First-principles data

- a-InGaZnO4, O atom (bonded to 2 In and 1 Ga at 1.87 to 2.14 Å), pristine structure from quench run 1: HSE06 on r²SCAN geometries (remark: such values missed their lab check; a learned potential made the glass) quadrupole coupling C_Q of ¹⁷O 6.07 MHz
- electron-impact dissociative attachment of WFCl3 gas forming WFCl2 and Cl⁻: PBE0-D3(BJ)//ωB97X-D3(BJ) (remark: not checked against measurements) thermochemical threshold energy at 0 K 0.28 eV
- H-terminated Si(100)-(2×1) (one H per dimer atom), band of the scissor of CH2 bonded to C and Si (one mode per cell) at the reacting site after the step Si-H* + Si(nPr)(OMe)3 → Si-Si(nPr)(OMe)2* + MeOH, 1.2 nm² surface cell: PBEsol (remark: not checked against measurements; the product may have lower forms) infrared intensity (per cell, field normal to the surface) 2.5 km/mol
- the gas-phase reaction Zn(NMe2)2 + HF → ZnF(NMe2) + HNMe2: ωB97M-V//PBE0-D3(BJ) (remark: not checked against measurements) reaction enthalpy at 298 K -59.6 kJ/mol, Gibbs energy of reaction at 298 K and 1 bar -70 kJ/mol, Gibbs energy of reaction at 500 K and 1 bar -79 kJ/mol, Gibbs energy of reaction at 700 K and 1 bar -88 kJ/mol
- gas-phase reaction Ga(OtBu) → Ga + OtBu: ωB97M(2)//PBE0-D3(BJ) (remark: not checked against measurements) bond dissociation enthalpy at 298 K 411.2 kJ/mol
- non-crystalline In–Ga–Zn oxide with [In]:[Ga]:[Zn] = 3:1:2, Zn atom (bonded to 4 O at 1.90 to 2.07 Å), pristine structure from quench run 7: LAK on r²SCAN geometries (remark: such values missed their lab check; a learned potential made the glass) quadrupole coupling C_Q of ⁶⁷Zn 9.9 MHz
- aqueous equilibrium [Mg(H2O)6]²⁺ + C2H4O7P2⁴⁻ ⇌ [Mg(C2H4O7P2)(H2O)4]²⁻ + 2 H2O, ligand, in any protonation state: 1-hydroxyethane-1,1-diphosphonate: LC-ωPBE-D3(BJ)/SMD//B3LYP-D4 with no outer waters (remark: the same calculation in ωB97M-V/SMD missed its lab check; the method's mean absolute error on like measurements is 8.8 log units) log10 of the binding constant at 25 °C 26.7
- non-crystalline SiO2 with 4.1 surface OH groups per square nanometer, reaction [C5H9O2]* + Ru(EtCp)2 → EtCp* + [C5H9O2]Ru(EtCp) (Ru(EtCp)2 = bis(ethylcyclopentadienyl)ruthenium) at a full inhibitor layer of pivalic acid (bound by tBuCOOH + OH* → C5H9O2* + H2O; 2.8 per nm²), less one molecule per cell,, surface cell area 1.45 nm²: r²SCAN+rVV10 (remark: not checked against measurements; from a constrained structure, not a true saddle; one patch of a glass that a learned potential made; the slab has a lower form) transition-state energy (relative to the separated reactants) 4.18 eV, activation barrier (from the adsorbed state) 5.14 eV